GW (G₀W₀@PBEsol) gives rock-salt PbSe [Fm-3m] (+1% uniaxial strain along [110]) a theoretical smallest direct gap of 0.707 eV. In the lab, unstrained PbSe (rocksalt, Fm-3m) shows a smallest direct gap of 0.29 eV (300 K).

MACE-MPA-0 (machine-learned potential) predicts that Si7Ge [Cm] has a formation energy of 0.00 eV per atom.

r²SCAN gives LaPd5 [P6/mmm] (+1.5% biaxial strain in the (0001) plane) a theoretical band gap of 0.00 eV.

GGA-PBE predicts that MoN [P6<sub>3</sub>/mmc] (+0.8% biaxial strain in the (0001) plane) has a lattice constant a of 2.881 Å, a lattice constant c of 11.34 Å, a density of 8.960 g/cm³, a mean distance to the nearest neighbour of 2.170 Å, a shortest distance from N to its first shell of neighbours of 2.155 Å and a longest distance from N to its first shell of neighbours of 2.216 Å. In the lab, unstrained MoN (phase not stated) shows a density of 9180 kg/m³.